Simulation summary

r2SCAN-D4//ωB97X-D3(BJ) run on gas-phase dissociation AuMe(C2H4) → AuMe + C2H4 (remark: not checked against measurements) finished: energy required to break the bond at T = 0 K = 1.30 eV
r2SCAN-D4//ωB97X-D3(BJ) run on dissociation of RhF2(OH) into RhF(OH) and F in the gas phase (remark: not checked against measurements) finished: energy required to break the bond at T = 0 K = 3.53 eV
PBE0-D3(BJ)//ωB97X-D3(BJ) run on gas-phase dissociation GeCl3(OSiMe3) → GeCl3 + OSiMe3 (remark: not checked against measurements) finished: energy required to break the bond at T = 0 K = 4.23 eV
PBE0-D3(BJ)//ωB97X-D3(BJ) run on dissociation of MoOCl3 into MoCl3 and O in the gas phase (remark: not checked against measurements) finished: energy required to break the bond at T = 0 K = 5.83 eV
PBE0-D3(BJ)//ωB97X-D3(BJ) run on gas-phase dissociation Si(NMe2)(OMe)2 → Si(NMe2)(OMe) + OCH3 (remark: not checked against measurements) finished: energy required to break the bond at T = 0 K = 2.69 eV
r2SCAN-D4//ωB97X-D3(BJ) run on the gas-phase dissociation Sn(iPr)(NMe2)2 → Sn(iPr)(NMe2) + NMe2 (remark: not checked against measurements) finished: energy required to break the bond at T = 0 K = 1.11 eV
B2GP-PLYP-D3(BJ)//ωB97X-D3(BJ) run on the gas-phase dissociation Mg(CF3)Cl → MgCl + CF3 (remark: not checked against measurements) finished: energy required to break the bond at T = 0 K = 2.69 eV
B2GP-PLYP-D3(BJ)//ωB97X-D3(BJ) run on the gas-phase dissociation LaH(vinyl)2 → La(vinyl)2 + H (remark: not checked against measurements) finished: energy required to break the bond at T = 0 K = 2.86 eV
PBE0-D3(BJ)//ωB97X-D3(BJ) run on the gas-phase dissociation NEt → C2H5 + N, parent molecule: ethylnitrene (remark: not checked against measurements) finished: energy required to break the bond at T = 0 K = 3.25 eV
CCSD(T)//ωB97X-D3(BJ) run on CoH(CO)2 → CoH(CO) + CO (gas phase) (remark: not checked against measurements) finished: energy required to break the bond at T = 0 K = 0.97 eV
B2GP-PLYP-D3(BJ)//ωB97X-D3(BJ) run on the gas-phase dissociation HfF4(PMe3) → HfF4 + PMe3 (remark: not checked against measurements) finished: energy required to break the bond at T = 0 K = 1.03 eV
r2SCAN-D4//ωB97X-D3(BJ) run on the gas-phase dissociation GaMe2(NH3) → GaMe(NH3) + CH3 (remark: not checked against measurements) finished: energy required to break the bond at T = 0 K = 1.66 eV